Simulation summary

- Hf$_2$CrRh [P4/mmm, no. 123]: r²SCAN shear modulus of elasticity 76.4 GPa, modulus of elasticity 198 GPa, Poisson's ratio σ 0.30, crystal density 12.6 g cm⁻³, inverse volume compressibility 161 GPa, universal elastic anisotropy (A$_U$) 0.06
- ThNiIn [P$\bar{6}$2m, no. 189]: r²SCAN shear modulus of elasticity 40.0 GPa, modulus of elasticity 106 GPa, Poisson's ratio σ 0.33, crystal density 10.5 g cm⁻³, inverse volume compressibility 101 GPa, universal elastic anisotropy (A$_U$) 1.0